First-principles data

MgNiSi (010) in Pnma, No. 62, film 5.9 angstroms in thickness by hybrid DFT (HSE06) => calculated VBM–CBM gap 0.00 eV
Mg2Ir2Si in P4/mbm by TM (remark: doubtful: it includes the strain energy of another functional's geometry) => E_form -0.47 eV per atom
AgZn2GaO4 (100) in I-42m, No. 121, film 12.0 angstroms in thickness by HISS (remark: doubtful: it includes the strain energy of another functional's geometry) => E_surf 1.30 J/m^2
AgCu2PS4 in Pmn2_1, No. 31, Pt_{Cu} defect, 1-in-8 replacement by r2SCAN+rVV10 => calculated largest energy gap near the Fermi level 0.943 eV, calculated energy gap between occupied and unoccupied states 0.254 eV
MgZn2Se2Te in Imm2, No. 44, Ag_{Mg} defect, 1-in-5 replacement by DFT (PBEsol) (remark: doubtful: the moment doesn't fit the electron count, so bands are partly filled on this k-mesh) => net spin magnetic moment per cell 0.671 μB, maximum local spin moment 0.116 μB
Ga5AlP4As2 in Cm, (010) surface, 5.8 Å film by PET-OMat-S (machine-learned potential) => E_surf 0.68 J/m^2
BaSrTe2 in R3m, No. 160 by DFT (PBEsol) => compression modulus 33 GPa
Mn4CuS8 in F-43m, (001) surface, 4.6 Å film by DFT (r2SCAN) (remark: not the ground state) => magnetic moment per atom 1.00 μB/atom
Sb2SeTe2 in P2_1/m, No. 11, nanosheet, N = 2 layers by DFT (LDA) => electron affinity (EA) 4.67 eV
PdAu4In, (100)-oriented slab, about 9 Å thick, orientation given in the ordered crystal's axes, with silver in place of the outermost gold by DFT (r2SCAN) (remark: doubtful) => average DOS within approximately ±0.2 eV of the Fermi level 0.457 states/eV per atom
Cd5S2Te3 in Imm2 by PET-OMat-S+D3(BJ) (machine-learned potential) => VRH shear modulus G 13.68 GPa, Young's modulus E in the Hill approximation 37.28 GPa, Poisson's ratio (Hill) 0.363, polycrystalline P-wave velocity 3.399 km/s, S-wave velocity of the polycrystalline material 1.577 km/s, Debye temperature (elastic) 169.3 K
In2Al in C2/c, No. 15 by PBEsol+D3(BJ) (remark: doubtful: it includes the strain energy of another functional's geometry) => E_form 0.10 eV per atom
Ta3Mo8 (110) in C2/m, No. 12, film 8.3 angstroms in thickness by DFT (r2SCAN) => vacuum work function 4.01 eV
LaYAgZn in P4mm by DFT (PBEsol) => calculated VBM–CBM gap 0.00 eV
Au5Cu7 in C2/m, No. 12, neutral v_{Au} defect (next to 5 Au and 7 Cu), supercell of 36 atoms, under copper-rich conditions by DFT (LDA) (remark: doubtful: it includes the strain energy of another functional's geometry) => defect formation enthalpy ΔHf 1.98 eV
Sc4Au3Sn (10-10) in R-3m, No. 166, film 5.6 angstroms in thickness by DFT (r2SCAN) => vacuum work function 3.86 eV
Pt4In (100) in I4/m, No. 87, film 12.5 angstroms in thickness by hybrid DFT (HSE06) => average DOS within approximately ±0.2 eV of the Fermi level 0.513 states/eV per atom
HfPd9Sn2 in P4/mmm, neutral Pd vacancy (site 3 of 4), 24-atom cell by DFT (r2SCAN) => avg. 1NN radial relaxation around the defect (+ outward, − inward) -0.027 angstrom, largest displacement magnitude among host-lattice atoms 0.055 angstrom
Au3Cu2In in Cmmm, No. 65 by DFT (PBEsol) (remark: without LO-TO splitting) => maximum zone-center phonon frequency (no LO-TO splitting) 193 cm^-1
Pt3Sn (0001) in P6_3/mmc, No. 194, film 6.9 angstroms in thickness by r2SCAN+D3(BJ)+SOC => E_surf 1.65 J/m^2
Pd5S2 in P-1, neutral Pd vacancy (3-fold site), 28-atom cell, S-rich by DFT (r2SCAN) => defect formation enthalpy ΔHf 0.12 eV
RuCoNi2 (11-20) in P-6m2, No. 187, film 3.8 angstroms in thickness by WC (remark: doubtful: it includes the strain energy of another functional's geometry) => E_surf 3.13 J/m^2
6H-BaRuO3, Y_{Ba} defect (site 1 of 2), 1-in-6 replacement by DFT (LDA) => average DOS within approximately ±0.4 eV of the Fermi level 0.636 states/eV per atom
ZrMnRh2 in Fm-3m, No. 225, neutral v_{Zr} defect, supercell size: 32 atoms by r2SCAN+rVV10 => average DOS within approximately ±0.4 eV of the Fermi level 0.326 states/eV per atom, spin polarisation of the electronic states near the Fermi level 19.21 %, net spin magnetic moment per cell 38.58 μB, maximum local spin moment 4.164 μB
LiMgPdSn-type TiFeCoSn by DFT (PBEsol) => Debye temperature (elastic) 413.9 K
HfTiSi (10-10) in P-62m, No. 189, film 12.0 angstroms in thickness by PET-OMat-S (machine-learned potential) => E_surf 2.15 J/m^2
Ta2CuAl5 in P4/mmm, No. 123, neutral v_{Al} defect (next to 6 Al, 2 Cu and 4 Ta), supercell size: 32 atoms by hybrid DFT (HSE06) => average DOS within approximately ±0.4 eV of the Fermi level 0.328 states/eV per atom
Ti3Pd4 in I4/mmm, No. 139 by PET-OMAD-S (machine-learned potential) => lowest zone-center optical phonon frequency (negative if imaginary) 84.71 cm^-1
PtNb2Te6 in C2/m by vdW-DF-C09 => average DOS within approximately ±0.2 eV of the Fermi level 0.274 states/eV per atom
Bi5SbS4Te5 in Cm, sheet, 1 layer by DFT (r2SCAN) => electron affinity (EA) 4.59 eV
Sr4Sn4O11 in Pm, As substituting for Sn (5-fold site), 1 in 8 by DFT (PBEsol) => calculated energy gap between occupied and unoccupied states 0.000 eV
Be2Zn4TeSe5 in Cm, No. 8 by PET-OMAD-S+D3(BJ) (machine-learned potential) => compression modulus 68 GPa